| Formula | Space group | System | Theory | Remark | Result | measured |
|---|---|---|---|---|---|---|
| W3MoGe3Si5 | Cm | -1.6% uniaxial strain along [001] | CHGNet 0.3.0 (machine-learned potential) | - | mean atomic volume 14.4 Å^3/atom | - |
| orthorhombic HfV2O6 | C222 | FM ordering | LDA | - | electronic density of states near the Fermi level (within about 0.2 eV) 0.359 states/eV per atom; spin polarisation near the Fermi level 53.25 %; max. atomic spin moment ms 0.642 μ_B | - |
| GaS | - | two-dimensional structure | HSE06@PBE | - | VBM depth below vacuum 6.70 eV | - |
| Al3V3N8 | P-6 | -1.6% uniaxial strain along [1-100] | PBEsol | - | calculated bandgap energy 0.00 eV | - |
| tetragonal CaCuO2 | P4/mmm | - | PBEsol | - | calculated bandgap energy 0.00 eV | band gap 1.5 eV |
| C14 ScFe2 | P6_3/mmc | -3% biaxial strain parallel to (10-10) | PBEsol | doubtful | strain energy 21.27 meV per atom | - |
| tetragonal LaCuOS | P4/nmm | ε_biax = +2% in the (001) plane, all other strains zero | HSE06 | - | calculated bandgap energy 2.91 eV | unstrained LaCuOS (ZrCuSiAs type, P4/nmm): band gap 3.1 eV (direct) |
| tetragonal PtPdNi2 | I4/mmm | using the CoPdNi2 cell parameters | PBE | - | electronic density of states near the Fermi level (within about 0.2 eV) 1.420 states/eV per atom; mean Fermi velocity ⟨vF⟩ 2.848 10⁵ m/s; spin polarisation near the Fermi level -57.62 %; max. atomic spin moment ms 0.688 μ_B; direction-averaged ωp 6.500 eV; free-carrier plasma energy in the ab plane 6.819 eV | - |
| rhombohedral Al4C2Si | R3m | - | PET-OMat-S (machine-learned potential) | - | formation energy per atom 0.16 eV atom⁻¹ | - |
| trigonal SnMoSSe3 | P3m1 | - | rev-vdW-DF2 | doubtful: it relaxed to a cell whose proportions differ from the given one's by over 8% | electronic density of states near the Fermi level (within about 0.2 eV) 0.356 states/eV per atom | - |
| hexagonal WSeTe | P6_3mc | -1.5% biaxial strain parallel to (0001) | optB88-vdW | - | mean atomic volume 23.1 Å^3/atom | - |
| monoclinic ordered Ge0.125Si0.875 | Pm | - | Tersoff (force field) | - | lowest optical-branch frequency at the BZ center (negative for an imaginary mode) 136.6 cm-1 | - |